First-principles data

With DFT (PBEsol), we obtain for gamma-Si3N4 [Fd-3m] (+1% (001) biaxial strain) (remark: doubtful) a strain energy of 2.935 meV/atom.
Calculations on SrPbCl4 [R-3m] (under uniaxial strain of +3% in the [11-20] direction) with DFT (LDA) yield a strain energy of 2.399 meV/atom and a tension-positive uniaxial stress of 0.989 GPa.
Calculations on half-Heusler NbCoSn (+0.75% (001) biaxial strain) with DFT (PBE) yield a strain energy of 1.924 meV/atom and a direction-averaged in-plane stress σip (positive for tension) of 2.383 GPa.
With PBE+D3(BJ), we obtain for rock-salt LiH (ε = +3% along [110], all other strain components zero) a strain energy of 2.150 meV/atom and a tension-positive uniaxial stress of 3.064 GPa.